WCl5(H2O)⁻ (aq) (octahedral structure, 2S + 1 = 3) was studied in ωB97M-V/SMD//B3LYP-D4 with no outer waters (remark: a species may have a lower form), where its WBI_min(W–Cl) equals 0.70, its highest Wiberg bond index (WBI) between W and Cl equals 0.71 and its WBI(W–OH₂) equals 0.30.